First-principles data

formula, system, theory, remark, result
"H2O adsorbed on dried amorphous SiO2, with strained, exposed Si and 1.4 free OH per nm²", "coverage 0.69 per nm², intact", r²SCAN+rVV10, "this method missed its lab check; one small patch, and a learned potential made the glass; the surface is metastable, as it has a lower form; at best metastable, as a reacted form is lower in r2SCAN+rVV10", adsorption energy (negative if bound) -1.13 eV
AlHI2/Al3Sc(111) with mixed Al/Sc termination, -, RPBE//rev-vdW-DF2, "the same calculation in rev-vdW-DF2 missed its lab check; some starts fell apart, so it may be short-lived", "adsorption energy (negative if bound) -1.23 eV; formation energy (against Al(s), HI(g) and H2(g)) -2.68 eV"